amorphous hydrogenated silicon-rich nitride (SiN:H) with 13 atomic percent hydrogen (simulation cell Si₅₂N₅₆H₁₆), reaction Si-H + HF → Si-F + H2 of one molecule with one Si-H bond, single site chosen for low product energy, bond length: 1.49 Å, attacked Si coordination: 1 H + 3 N, leaving H coordination: 1 Si; transition-state theory on r²SCAN+rVV10 (remark: not checked against measurements; the glass is a bond-switching model; may be several orders of magnitude too high; no tunnelling or back reaction); log10 of the rate constant in s⁻¹ (once the molecule is beside the bond, 25 °C): -6.9; log10 of the rate per bond in s⁻¹ (in equilibrium with the gas at 1 bar, 25 °C): -10.8